InScZnO4 (R3m) (+2% biaxial strain in the (0001) plane, other dimensions held) was studied in r²SCAN, where its average nearest-neighbor distance ⟨dNN⟩ equals 2.061 angstrom, its shortest Zn nearest-neighbour distance equals 1.989 angstrom and its distance from Zn to its farthest first-shell neighbor equals 2.075 angstrom.
Be4FeGe (F-43m) (with the lattice vectors of Be4FeSi) was studied in r²SCAN, where its average nearest-neighbor distance ⟨dNN⟩ equals 2.161 angstrom and its mean Ge-site bond distance (CN = 16) equals 2.438 angstrom.
Within r²SCAN, InGa2Sc3N6 (Amm2) (+2% (001) biaxial strain, out-of-plane dimension fixed) is found to have an average nearest-neighbor distance ⟨dNN⟩ of 2.069 angstrom, a shortest N nearest-neighbour distance of 1.987 angstrom and a distance from N to its farthest first-shell neighbor of 2.332 angstrom.
In3AlP3As (Pm) (with the lattice vectors of In3AlP3Sb) was studied in r²SCAN, where its average nearest-neighbor distance ⟨dNN⟩ equals 2.523 angstrom and its mean As-site bond distance (CN = 4) equals 2.620 angstrom.
Within HSE06, MgHgZnTe3 (Imm2) (shear strain of +3.6% between the [010] and [001] directions) is found to have an average nearest-neighbor distance ⟨dNN⟩ of 2.733 angstrom, a shortest Mg nearest-neighbour distance of 2.765 angstrom and a distance from Mg to its farthest first-shell neighbor of 2.797 angstrom.
Within r²SCAN, LiAu2F6 (P321) (on the lattice of LiCu2F6) is found to have an average nearest-neighbor distance ⟨dNN⟩ of 1.936 angstrom and a mean Au-site bond distance (CN = 6) of 2.065 angstrom.
FeB (Cmcm) (spins 120° spiral) was studied in PBEsol, where its average nearest-neighbor distance ⟨dNN⟩ equals 1.964 angstrom.
Ru2Co3Pd2 (C2/m) (with the lattice vectors of Fe2Co3Pd2) was studied in PBEsol, where its average nearest-neighbor distance ⟨dNN⟩ equals 2.498 angstrom and its mean Ru-site bond distance (CN = 12) equals 2.565 angstrom.
TiCoGa2 (Cmcm) (with the lattice vectors of ZrCoGa2) was studied in r²SCAN, where its average nearest-neighbor distance ⟨dNN⟩ equals 2.456 angstrom and its mean Ti-site bond distance (CN = 13) equals 2.953 angstrom.
Within r2SCAN+rVV10, NbWTa2Te8 (Pmm2) (on the lattice of NbWRe2Te8) is found to have an average nearest-neighbor distance ⟨dNN⟩ of 2.752 angstrom and a mean Ta-site bond distance (CN = 8) of 2.939 angstrom.
Within HSE06, chalcopyrite AgGaS2 (I-42d) (+1.6% biaxial strain in the (110) plane, other dimensions held) is found to have an average nearest-neighbor distance ⟨dNN⟩ of 2.377 angstrom, a shortest S nearest-neighbour distance of 2.305 angstrom and a distance from S to its farthest first-shell neighbor of 2.610 angstrom.
η-AuSn4 (Ccce) (+2.25% shear strain between [100] and [010]) was studied in r²SCAN, where its average nearest-neighbor distance ⟨dNN⟩ equals 2.888 angstrom, its shortest Au nearest-neighbour distance equals 2.882 angstrom and its distance from Au to its farthest first-shell neighbor equals 2.908 angstrom.
CuO (P4_2/mmc) (shear strain of +3% between the [001] and [100] directions) was studied in r²SCAN, where its average nearest-neighbor distance ⟨dNN⟩ equals 1.935 angstrom, its shortest O nearest-neighbour distance equals 1.934 angstrom and its distance from O to its farthest first-shell neighbor equals 1.939 angstrom.
CoPd2 (Cmcm) (90° spin-spiral state) was studied in PBEsol, where its average nearest-neighbor distance ⟨dNN⟩ equals 2.607 angstrom.
FeAlSi2 (Cmcm) (under uniaxial strain of +4.5% in the [001] direction, other dimensions fixed) was studied in r²SCAN, where its average nearest-neighbor distance ⟨dNN⟩ equals 2.377 angstrom, its shortest Al nearest-neighbour distance equals 2.362 angstrom and its distance from Al to its farthest first-shell neighbor equals 2.897 angstrom.
NbMoCr2N2 (P4mm) (-1.5% (001) biaxial strain, out-of-plane dimension fixed) was studied in r²SCAN, where its average nearest-neighbor distance ⟨dNN⟩ equals 2.053 angstrom, its shortest N nearest-neighbour distance equals 1.984 angstrom and its distance from N to its farthest first-shell neighbor equals 2.311 angstrom.